DFT results

Calculations on AlHI2 on Al/Cu-terminated η2-CuAl(001) (axis setting b < c < a) with rev-vdW-DF2 yield a shortest adsorbate-to-substrate Al–Cu bond distance of 2.35 Å, a shortest bond from adsorbate Al to surface Al of 2.71 Å, a shortest adsorbate-to-substrate H–Al bond distance of 1.77 Å, a shortest adsorbate-to-substrate I–Al bond distance of 2.83 Å, an Al–H bond length in the adsorbate of 1.77 Å and a d_max(Al-I) within the adsorbate of 2.71 Å.
Calculations on Al(CH3)2 adsorbed on Al/Cu-terminated θ-CuAl2 (101) slab with rev-vdW-DF2 yield a shortest adsorbate-to-substrate Al–Cu bond distance of 2.44 Å, a shortest bond from adsorbate Al to surface Al of 2.92 Å, an Al–C bond length in the adsorbate of 1.97 Å and a C–H bond length in the adsorbate of 1.10 Å.